compound & space group & method & average high-frequency dielectric constant & n$_∞$ (orientational average) & optical birefringence (extraordinary minus ordinary) \\
\hline
FrMgI$_3$ & P6$_3$/mmc, #194 & GGA-PBEsol & 3.894 & 1.973 & 0.010 \\